- interfacial diffusion of Nb along the Ti-terminated Rh(111)–TiN(111) coincidence boundary, 16:13 coincidence cell, rotation angle 13.9°, TiN strained by -0.4% and -0.4%: PBEsol (remark: the same calculation in r2SCAN missed its lab check; an idealized interface; metastable, as the host can rebuild around the defect) migration barrier of the pair of substitutional Nb and a vacancy on Rh sites (along [-101]) 2.14 eV, migration barrier of the pair of substitutional Nb and a vacancy on Rh sites (along [1-21]) 2.14 eV